crystal, space group, system, functional, distance from polonium to the furthest atom in its first coordination sphere [angstrom], perpendicular strain ε_⊥ along the (001) normal [%]
PoCl, C2/m, (001) plane strained biaxially by +0.75%, r²SCAN+D3(BJ), 3.691, -0.418